Crystal	Symmetry	Case	measured	Method	Remark	Result
(100) Mo<sub>2</sub>N surface	I4<sub>1</sub>/amd, #141	-	Mo2N (phase not stated): work function = 5.33 eV	r2SCAN+rVV10	-	work function 4.06 eV
KTb<sub>2</sub>CuS<sub>4</sub>	Cmcm, #63	-	-	hybrid DFT (HSE06)	4f levels left out	calculated band gap 1.90 eV
(100) Nb<sub>2</sub>O<sub>3</sub> surface	C2/c, #15	-	-	DFT (r2SCAN)	-	surface energy 1.36 J/m2
SrPtSb	P-6m2, #187	-	-	DFT (r2SCAN)	-	shear modulus 27 GPa; Young's modulus 72 GPa
(010) Nb<sub>4</sub>PTe<sub>4</sub> surface	Pbam, #55	-	-	r2SCAN+rVV10	-	surface energy 0.16 J/m2
Rb<sub>3</sub>SmF<sub>6</sub>	P2<sub>1</sub>/c, #14	-	-	hybrid DFT (HSE06)	4f levels left out	calculated band gap 8.43 eV
AgZnGaTe3	I-42d	-	-	r2SCAN+rVV10	-	density 5.88 g/cm³; energy above competing phases 10 meV/atom; cohesive energy 2.94 eV/atom
Th<sub>3</sub>Pd<sub>2</sub>Si<sub>4</sub>	C2/m, #12	-	-	DFT (r2SCAN)	-	bulk modulus 128 GPa
Rh<sub>7</sub>Zn	Fm-3m, #225	-	-	DFT (r2SCAN)	-	energy of formation -0.09 eV/atom
(100) LaIr<sub>4</sub>In<sub>6</sub> surface	I-42m, #121	-	-	DFT (r2SCAN)	-	surface energy 1.23 J/m2
TiSn15Te16	Im-3m	(02-21) surface	-	r2SCAN+rVV10	-	surface energy 0.35 J/m2
FeN<sub>2</sub>	Pnnm, #58	-	-	DFT (r2SCAN)	-	gain of a non-collinear order over the lowest collinear one 0.0 meV per magnetic atom; gain of a non-collinear order with the crystal held 0.0 meV per magnetic atom; gain of a non-coplanar order over the lowest flat or collinear one 0.0 meV per magnetic atom; gain of the lowest order found, collinear or not, over the try's own 0.0 meV per magnetic atom; net moment per magnetic atom with spins free to turn 1.88 μB; magnetisation with spins free to turn 0.91 T
Fe<sub>2</sub>Pd<sub>6</sub>Cu	Fmmm, #69	-	-	DFT (r2SCAN)	-	net moment 0.96 μB/atom
BaSm<sub>2</sub>Se<sub>4</sub>	Pnma, #62	-	-	r2SCAN+rVV10	-	volume 29.8 Å³/atom
W<sub>2</sub>Mo<sub>3</sub>Si<sub>3</sub>	Ibam, #72	-	-	DFT (PBEsol)	-	mean surface energy of the equilibrium shape 2.67 J/m²; share of the equilibrium shape on its main form of face 15 %; flatness of the equilibrium shape 1.03; elongation of the equilibrium shape 1.04; sphericity of the equilibrium shape 0.97; formation energy of a 5 nm particle -0.080 eV per atom
Bi<sub>2</sub>ZrO<sub>5</sub>	P2<sub>1</sub>/c, #14	non-spin-polarized	-	r2SCANh	-	energy of formation -2.13 eV/atom